HSE06 predicts that the nitrogen–hydrogen complex (N_i–H_i) in monoclinic HfO2 (P21/c, monoclinic) (net spin 0 μB at charge +2 and 1 μB at charge +1, in a metastable form at charge +2) (remark: one charge is never the lowest (negative U); one vibration describes it poorly; from an extrapolated curve; such values missed their lab check) has a Huang–Rhys factor S for relaxation in charge state +1 from the geometry of charge state +2 of 150.